| Compound | Symmetry | Functional | Result |
|---|---|---|---|
| calcium iron sulfide (CaFe2S4) | I4/m | GGA-PBEsol | Debye temperature from elastic wave velocities 252.9 K; hole effective mass (harmonic mean over directions) 1.128 mₑ |
| NaGa4 intermetallic | I4/mmm | HSE | density of states within about 0.2 eV of the Fermi energy 0.191 states/eV per atom |